Simulation summary

Within vdW-DF-C09, a neutral As vacancy in Ga4NP2As (space group P3m1) (32-atom cell) is found to have a density of states within about 0.4 eV of the Fermi level of 0.107 states/eV per atom.
Pd incorporated on the Zn sublattice (Pd(Zn)) in chalcopyrite-type zinc germanium phosphide (1-in-8 replacement) was studied in SevenNet-0 (machine-learned potential), where its substitution energy equals 0.02 eV.
Within DD-RSH-CAM, a neutral F interstitial (F(i)) in cubic ordered RbMg0.5Cd0.5F3 (space group Fm-3m) (30-atom host supercell) is found to have a calculated gap between filled and empty levels of 8.205 eV, a net spin moment of the cell of 1 μB and a largest spin moment on one atom of 0.559 μB.
I incorporated on the Te sublattice (I(Te)) in rocksalt tin telluride (1-in-16 replacement) was studied in r²SCAN (remark: doubtful), where its substitution energy equals 0.60 eV.
Neutral La on the Ba site (La(Ba)) in monoclinic Ba2LaZrO6 (space group C2/m) (pure-element reservoirs, 30-atom supercell) was studied in r²SCAN, where its formation energy equals -3.75 eV.
A (100) thin film of Ta3W2Mo (thickness t ≈ 8 Å (ordered-cell indices)) was studied in r²SCAN, where its work function equals 3.87 eV.
Within r2SCAN+SOC, orthorhombic Rb2ZnGe (space group Cmcm) is found to have a calculated smallest direct gap of 0.768 eV.
tetragonal RuRhNiAl3 (space group P4mm) was studied in N12, where its elastic constant C33 equals 338.8 GPa, its elastic constant C44 equals 122.5 GPa and its Poisson's ratio (Hill average) equals 0.261.
monoclinic Pd5Ag7 (space group C2/m) was studied in SevenNet-0 (machine-learned potential) (remark: without LO-TO splitting), where its highest zone-center phonon equals 180 cm-1.
The (001) surface of Ca2RhF8 (space group C2/m) (4.2 Å film) was studied in r2SCAN+D3(BJ), where its ionization potential equals 8.31 eV.
A (100) slab of tetragonal Pt4Cu3Sn (space group I4/mmm) (10.0 Å thick layer) was studied in PBEsol (remark: doubtful), where its density of states within about 0.2 eV of the Fermi level equals 0.513 states/eV per atom.
Vanadium incorporated on the Ti sublattice in tetragonal Ti2In3 (space group P4/m) (1-in-12 replacement) was studied in HISS, where its density of states within about 0.4 eV of the Fermi level equals 0.299 states/eV per atom, its spin polarisation near the Fermi level equals -0.56 %, its net spin moment of the cell equals 1.903 μB and its largest spin moment on one atom equals 2.732 μB.
A neutral Se interstitial in MgIn5Se8 (space group I-4m2) (28-atom cell, from the pure elements) was studied in PBEsol, where its formation energy equals 0.80 eV.
A neutral As vacancy (next to 6 Rh and 3 Ti) in TiRhAs (space group P31m) (27-atom cell, from the pure elements) was studied in PBEsol, where its formation energy equals 1.93 eV.
A neutral Fe vacancy (site 1 of 5) in Fe7NiB4 (space group Amm2) (36-atom cell, from the pure elements) was studied in r²SCAN, where its formation energy equals 1.90 eV.
Within HISS, a neutral S vacancy defect (v(S)) (next to 3 Zr) in rhombohedral Zr3NbS8 (space group R-3m) (24-atom host supercell) is found to have a density of states within about 0.4 eV of the Fermi level of 0.378 states/eV per atom.
Within PBEsol, a (10-10) slab of hexagonal BaRh2In (space group P63/mmc) (8.0 Å thick layer) is found to have a work function of 3.16 eV.
Within BEEF-vdW, Mo incorporated on the Ga sublattice (Mo(Ga)) in 2H-gallium arsenide (1-in-18 replacement) is found to have a net spin moment of the cell of 1.026 μB and a largest spin moment on one atom of 0.792 μB.
Within HSE06, B incorporated on the Ge sublattice (B(Ge)) in cubic Ge3P4 (space group P-43m) (1-in-24 replacement) (remark: doubtful: it includes the strain energy of another functional's geometry) is found to have a substitution energy of 1.09 eV.
A neutral interstitial O atom (O(i)) in monoclinic ordered AlAs0.875Sb0.125 (space group Cm) (pure-element reservoirs, 48-atom supercell) was studied in r²SCAN, where its formation energy equals -1.70 eV.
In incorporated on the Sn sublattice (In(Sn)) in trigonal TiSnTaSe6 (space group P3m1) (1-in-4 replacement) was studied in HSE06+D3(BJ), where its density of states within about 0.4 eV of the Fermi level equals 0.255 states/eV per atom.
Fe incorporated on the Al sublattice (Fe(Al)) in tetragonal Pt3Al (space group I4/mcm) (1-in-8 replacement) was studied in PBEsol+DMFT, where its largest lasting moment of a d shell in the paramagnet equals 3.197 μB and its largest instantaneous moment of a d shell equals 3.302 μB.
Neutral Mg on the Na site (Mg(Na)) in tetragonal ordered K0.5Na0.5MgBi (space group P4mm) (24-atom host supercell) was studied in AM05, where its calculated gap between filled and empty levels equals 0.000 eV.
Within PBEsol, a (0001) slab of rhombohedral NbMo3 (space group R-3m) (4.6 Å thick layer) is found to have a surface energy of 3.25 J/m2.